Computed values

## wurtzite GaN (space group P63mc), Mn on Ga's site next to a vacancy of N, net spin 3 μB at charge +2 and 4 μB at charge +1
r²SCAN results
mass-weighted displacement ΔQ between the charge states (+2/+1): 3.36 amu^½ Å
largest displacement of an atom between the charge states (+2/+1): 0.24 Å

## 4H-SiC (space group P63mc, hexagonal), Si–F complex (Si_{C}–F_{i}), cubic-like C lattice site (k), N↑ − N↓ = 1 at charge +2 and 0 at charge +1 (moments in μB), local-minimum but not lowest-energy structure at charge +2
HISS results
remark: one charge is never the lowest (negative U)
mass-weighted displacement ΔQ between the charge states (+2/+1): 4.66 amu^½ Å
largest displacement of an atom between the charge states (+2/+1): 0.99 Å